Calculated properties

[GGA-PBEsol] rhombohedral yttrium monoaluminate (YAlO3) (R32): electron band mass = 0.48 m₀
[GGA-PBEsol] tetragonal B7NP6 (I-4m2): electron band mass = 0.32 m₀
[LDA] orthorhombic beryllium zinc sulfide BeZn2S3 (Imm2) (remark: doubtful): electron band mass = 0.42 m₀
[HSE] trigonal beryllium strontium arsenide Be2SrAs2 (P-3m1): electron band mass = 0.38 m₀
[r2SCAN+D4] PSF3 (Pmn21): electron band mass = 0.62 m₀
[GGA-PBEsol] NaLiPbGeS4 (I-4): electron band mass = 0.42 m₀
[LDA] cubic cesium lithium aluminum chloride Cs2LiAlCl6 (Fm-3m): electron band mass = 0.48 m₀
[LDA] monoclinic CdAt3 (C2): electron band mass = 0.21 m₀
[r²SCAN] Rb3AgMg4Sb4 (I4mm) (remark: doubtful: the gap is so narrow that the bands may be inverted): electron band mass = 0.35 m₀
[GGA-PBEsol] orthorhombic AlGaSrTe2S2 (Pnc2): electron band mass = 0.33 m₀
[HSE] rhombohedral ordered Hg0.5Zn0.5S0.75Se0.25 (R3m): electron band mass = 0.11 m₀
[r²SCAN] Mg2Zn3S2Te3 (R3m): electron band mass = 0.20 m₀